According to DFT-PBEsol, the titanium tantalum vanadium carbide Ti₂TaVC₄ (space group C2/m) (-4.5% biaxial strain in the (001) plane) has a density of states within about 0.2 eV of the Fermi level of 0.348 states/eV per atom, an energy relative to the unstrained cell of 94.69 meV/atom and a mean in-plane stress, positive in tension of -35.56 GPa.
At the PW91 level, ordered W₀.₂₅Mo₀.₇₅ (space group P2/m) (+3% biaxial strain in the (001) plane, other dimensions held) shows a density of states within about 0.2 eV of the Fermi level of 0.594 states/eV per atom.
According to DFT (LDA), AuInNI (space group R3m) has a density of states within about 0.2 eV of the Fermi level of 0.361 states/eV per atom and a mean Fermi velocity of 2.967 10⁵ m/s.
At the PBE+D3(BJ) level, NaIn intermetallic (space group Fd3̄m) shows a density of states within about 0.2 eV of the Fermi level of 0.223 states/eV per atom and a mean Fermi velocity of 7.393 10⁵ m/s.
According to DFT-PBE, the magnesium copper oxide MgCuO₂ (space group P6̄m2) has a density of states within about 0.2 eV of the Fermi level of 0.451 states/eV per atom, a mean Fermi velocity of 2.911 10⁵ m/s and a spin polarisation near the Fermi level of 9.83 %.
According to DFT-PBEsol, the zirconium platinum nickel germanide ZrPt₂NiGe₄ (space group Pm) (-2% uniaxial strain along [010]) has a density of states within about 0.2 eV of the Fermi level of 0.501 states/eV per atom, an energy relative to the unstrained cell of 1.980 meV/atom and a uniaxial stress, positive in tension of -1.968 GPa.
According to rSCAN, L12 AgPt₃ has a density of states within about 0.2 eV of the Fermi level of 0.885 states/eV per atom and a mean Fermi velocity of 4.373 10⁵ m/s.
According to DFT-PBEsol, ruthenium dioxide (space group P4₂/mnm) (-2.4% biaxial strain in the (001) plane) has a density of states within about 0.2 eV of the Fermi level of 0.519 states/eV per atom, an energy relative to the unstrained cell of 17.62 meV/atom and a mean in-plane stress, positive in tension of -11.53 GPa.
At the DFT-PBEsol level, TiMo intermetallic (space group Cmmm) (-0.5% biaxial strain in the (001) plane) shows a density of states within about 0.2 eV of the Fermi level of 1.232 states/eV per atom and a mean Fermi velocity of 4.356 10⁵ m/s.
According to PW91, Co₃PdGeSi₃ (space group R3) has a density of states within about 0.2 eV of the Fermi level of 0.443 states/eV per atom.
According to AM05, GaBAsSb (space group Pmm2) (+1.5% uniaxial strain along [100]) (remark: doubtful) has a density of states within about 0.2 eV of the Fermi level of 0.038 states/eV per atom.
At the DFT-PBEsol level, IrCuAl₃ intermetallic (space group P3m1) (-3.6% biaxial strain in the (10-10) plane, other dimensions held) shows a density of states within about 0.2 eV of the Fermi level of 0.200 states/eV per atom.
At the optB86b-vdW level, the palladium nickel germanide PdNi₃Ge₄ (space group Pm) (-2.4% biaxial strain in the (010) plane, other dimensions held) shows a density of states within about 0.2 eV of the Fermi level of 0.268 states/eV per atom.
At the DFT (LDA) level, Li2PdCd (space group Fm-3m) (on the lattice of Li2PdAg) shows a density of states within about 0.2 eV of the Fermi level of 0.299 states/eV per atom.
According to DFT-PBEsol, the tin lead silicide Sn₂PbSi₂ (space group R3m) (on the lattice of Sn2GeSi2) has a density of states within about 0.2 eV of the Fermi level of 0.131 states/eV per atom.
At the DFT-PBE level, the tantalum aluminum nitride Ta₂AlN₃ (space group P6̄) (remark: doubtful) shows a density of states within about 0.2 eV of the Fermi level of 0.087 states/eV per atom.
According to optB86b-vdW, ReAsF (space group P6̄m2) (at 0.5 GPa) has a density of states within about 0.2 eV of the Fermi level of 0.723 states/eV per atom.
According to DFT-PBEsol, Pt₆ZnAl intermetallic (space group P4/mmm) has a density of states within about 0.2 eV of the Fermi level of 0.758 states/eV per atom.
According to DFT-PBE, VPtSe4 (space group P2/m) has a density of states within about 0.2 eV of the Fermi level of 0.497 states/eV per atom, a spin polarisation near the Fermi level of 59.89 % and a largest spin moment on one atom of 1.283 μB.
According to vdW-DF-cx, the indium gold antimonide InAu₂Sb (space group P6̄m2) has a density of states within about 0.2 eV of the Fermi level of 0.344 states/eV per atom and a mean Fermi velocity of 9.694 10⁵ m/s.
At the DFT-PBE level, BaRu₂Bi₂ intermetallic (space group I4/mmm) shows a density of states within about 0.2 eV of the Fermi level of 0.404 states/eV per atom, a Drude plasma energy (mean over directions) of 2.237 eV, a Drude plasma energy (in the basal plane) of 2.028 eV, a Drude plasma energy (along c) of 2.605 eV, a resistivity times mean free path, ρλ (mean over directions) of 38.43 10⁻¹⁶ Ω m² and a resistivity times mean free path, ρλ (in the basal plane) of 43.74 10⁻¹⁶ Ω m².
At the TPSS level, Co₄NiAl₅ intermetallic (space group P4/m) (-1.2% biaxial strain in the (001) plane) shows a density of states within about 0.2 eV of the Fermi level of 0.454 states/eV per atom, a spin polarisation near the Fermi level of 49.15 % and a largest spin moment on one atom of 0.375 μB.
According to DFT-PBEsol, Pt₃NiGe₂Si₂ (space group Pm) (+3% biaxial strain in the (001) plane) has a density of states within about 0.2 eV of the Fermi level of 0.260 states/eV per atom, an energy relative to the unstrained cell of 19.14 meV/atom and a mean in-plane stress, positive in tension of 6.730 GPa.
At the DFT-PBE level, the manganese vanadium carbide MnVC₂ (space group P6̄m2) (-2% uniaxial strain along [0001]) shows a density of states within about 0.2 eV of the Fermi level of 0.428 states/eV per atom and a mean Fermi velocity of 2.361 10⁵ m/s.
According to AM05+SOC, δ-tungsten mononitride (+2.4% biaxial strain in the (0001) plane) has a density of states within about 0.2 eV of the Fermi level of 0.560 states/eV per atom and a mean Fermi velocity of 6.194 10⁵ m/s.
According to DFT (LDA), gray antimony (Sb) (at 4 GPa) (remark: doubtful) has a density of states within about 0.2 eV of the Fermi level of 0.106 states/eV per atom.
According to DFT (LDA), Fe₂CoMn₂ intermetallic (space group I4mm) has a density of states within about 0.2 eV of the Fermi level of 1.323 states/eV per atom, a spin polarisation near the Fermi level of 28.70 % and a largest spin moment on one atom of 2.244 μB.
At the DFT (r2SCAN) level, NiLiSe₂S₂ (space group P2/m) shows a density of states within about 0.2 eV of the Fermi level of 0.524 states/eV per atom.
According to DFT (LDA), PtCoGeSi (space group Pmn21) has a density of states within about 0.2 eV of the Fermi level of 0.275 states/eV per atom.
At the DFT-PBE level, PtOS (space group P4/nmm) (on the lattice of ZrOS) shows a density of states within about 0.2 eV of the Fermi level of 0.636 states/eV per atom.
According to DFT-PBE, Ru₃Ni intermetallic (space group Cmc2₁) (-3% uniaxial strain along [001]) has a density of states within about 0.2 eV of the Fermi level of 1.062 states/eV per atom, an energy relative to the unstrained cell of 15.52 meV/atom and a uniaxial stress, positive in tension of -12.96 GPa.
According to DFT (LDA), Cu2TlTe2 (space group I4/mmm) (-0.5% biaxial strain in the (001) plane) has a density of states within about 0.2 eV of the Fermi level of 0.343 states/eV per atom.